## NbRe2 in I4/mmm
PBE results
formation energy: 0.0 eV/atom